Calculated properties

CaAg2CuF6 [P21/c, monoclinic]
functional: r2SCAN shifted to the HSE06 gap
refractive index at 589 nm (at 60° from c): 1.57
refractive index at 589 nm (along b): 1.60
refractive index at 589 nm (at 29° from a): 1.61